HSE06 hybrid DFT predicts that NbMo6 (space group R-3m) has a formation energy of -0.06 eV per atom.